Within DFT (PBEsol), monoclinic CsKZn₂SbP (C2/m) is found to have an energy of mixing from CsKZn2Sb2 and CsKZn2P2 in the P-3m1 structure of 19.80 meV/atom.